At the r2SCANh level, Sc2InGaAl4O12 (space group P1) (remark: doubtful: it includes the strain energy of another functional's geometry) shows an energy of mixing from ScGaAl2O6 and ScInAl2O6 in the Cm structure of 0.993 meV/atom.